First-principles data

W-Ni-Al compound WNi₆Al (P4/mmm)
functional: r2SCAN
cell volume per atom: 11 A^3/atom